DFT results

Pt<sub>2</sub>GeSn (space group Fdd2, #43) by r²SCAN+SOC (remark: doubtful: it includes the strain energy of another functional's geometry) -> heat of formation -0.47 eV/atom
ScRh2CoB (space group P4/mmm) by DFT (PBEsol) -> heat of formation -0.64 eV/atom
HfTi2O6 (space group C2/m) by DFT (PBEsol) -> heat of formation -3.25 eV/atom
Cr<sub>3</sub>PtN (space group P-4m2, #115) by MACE-MPA-0 (machine-learned potential) (remark: doubtful) -> heat of formation -0.38 eV/atom
CaIn<sub>2</sub>GeCl<sub>6</sub> (space group R3, #146) by MS2 (remark: doubtful: it includes the strain energy of another functional's geometry) -> heat of formation -1.29 eV/atom
Zr7Ni6 (space group R-3m) by SevenNet-l3i5 (machine-learned potential) -> heat of formation -0.32 eV/atom
SnGe<sub>5</sub>SeTe<sub>5</sub> (space group Cm, #8) by TPSS (remark: doubtful: it includes the strain energy of another functional's geometry) -> heat of formation -0.17 eV/atom
Ti<sub>5</sub>S<sub>4</sub>Se<sub>6</sub> (space group Cm, #8), Cm order with 47% unlike pairs by SevenNet-l3i5 (machine-learned potential) (remark: doubtful: it includes the strain energy of another functional's geometry) -> heat of formation -1.19 eV/atom
VFe<sub>3</sub> (space group I4/mmm, #139) by PET-OMat-S (machine-learned potential) -> heat of formation -0.03 eV/atom
Sn3Si2C3 (space group Fmm2) by OFR2 -> heat of formation 0.58 eV/atom
Au<sub>2</sub>CuAsO<sub>4</sub> (space group P1, #1) by WC (remark: doubtful: it includes the strain energy of another functional's geometry) -> heat of formation -0.39 eV/atom
GaAlBi<sub>2</sub> (space group Ama2, #40) by PET-OMAD-S (machine-learned potential) -> heat of formation 0.09 eV/atom
SnZnSeTe (space group R3m, #160) by DFT (LDA) (remark: doubtful: it includes the strain energy of another functional's geometry) -> heat of formation -0.25 eV/atom
Ga<sub>4</sub>Al<sub>3</sub>N<sub>4</sub>As<sub>3</sub> (space group Imm2, #44) by hybrid DFT (HSE06) -> heat of formation -0.52 eV/atom
Mg<sub>3</sub>LuTe<sub>4</sub> (space group Cmmm, #65) by DFT (r2SCAN) -> heat of formation -1.03 eV/atom
Zr<sub>2</sub>FeSi<sub>3</sub> (space group P6<sub>3</sub>/mmc, #194) by MACE-MPA-0 (machine-learned potential) -> heat of formation -0.63 eV/atom
Cs<sub>6</sub>H<sub>4</sub>ClF (space group C2/m, #12) by r²SCAN+D3(BJ) -> heat of formation -1.05 eV/atom
Pb<sub>5</sub>SnS<sub>5</sub>Se (space group Pm, #6) by MS-PBEl -> heat of formation -0.43 eV/atom
zinc tin trioxide (space group R32, #155) by DFT (r2SCAN) -> heat of formation -1.72 eV/atom
BaPtS3 (space group P63/mmc) by DFT (LDA) (remark: doubtful: it includes the strain energy of another functional's geometry) -> heat of formation -1.13 eV/atom
LaLuCu<sub>2</sub>O<sub>6</sub> (space group R32, #155) by BEEF-vdW -> heat of formation -1.98 eV/atom
Sn<sub>3</sub>Ge<sub>2</sub>Pb<sub>7</sub> (space group P3m1, #156) by hybrid DFT (HSE06) (remark: doubtful: it includes the strain energy of another functional's geometry) -> heat of formation 0.22 eV/atom
MgMnZn2N (space group P4/mmm) by OFR2 (remark: not the ground state; doubtful: it includes the strain energy of another functional's geometry) -> heat of formation 0.12 eV/atom
ZrV<sub>2</sub>Te<sub>4</sub> (space group Cm, #8) by MACE-MPA-0 (machine-learned potential) -> heat of formation -0.53 eV/atom
LiAu2F4 (space group Fd-3m) by SevenNet-l3i5 (machine-learned potential) -> heat of formation -1.25 eV/atom
Mn<sub>5</sub>Fe<sub>4</sub>Ni (space group P4/mmm, #123) by DFT (PBEsol) -> heat of formation 0.09 eV/atom
InAl<sub>2</sub>GaAs<sub>2</sub>Sb<sub>2</sub> (space group Cm, #8) by SCAN+rVV10 -> heat of formation -0.26 eV/atom
BeCu<sub>3</sub>O<sub>4</sub> (space group P-43m, #215) by SevenNet-0 (machine-learned potential) -> heat of formation -1.01 eV/atom
PbTa5Ge6 (space group Cmmm) by DFT (PBEsol) -> heat of formation 0.08 eV/atom
Fe<sub>4</sub>SnC<sub>2</sub>Se (space group P-6m2, #187) by DFT (r2SCAN) -> heat of formation 0.34 eV/atom
ZnNi<sub>5</sub> (space group Cmmm, #65) by SevenNet-0 (machine-learned potential) -> heat of formation -0.08 eV/atom
YPS (space group Pnma) by PET-OMAD-S (machine-learned potential) -> heat of formation -1.67 eV/atom